monoclinic CaMg5Se6 (#8) was studied in r²SCANh (remark: doubtful: it includes the strain energy of another functional's geometry), where its mixing energy relative to MgSe and CaSe in the F-43m structure equals 16.01 meV/atom.